{"compound": "zinc-blende CdTe", "space_group": "F4̄3m", "system": "Ag–Cl defect pair (Ag_{Cd}–Cl_{Te}), charge 0", "method": "DFT-r2SCAN", "average Bader charge of 3 Te atoms 3.5 Å from the defect center [e]": -0.53, "average Bader charge of 3 Cd atoms 3.7 Å from the defect center [e]": 0.70, "average Bader charge of 2 Te atoms 4.8 Å from the defect center [e]": -0.59, "average Bader charge of 3 Cd atoms 5.8 Å from the defect center [e]": 0.59, "average Bader charge of 3 Te atoms 5.9 Å from the defect center [e]": -0.59}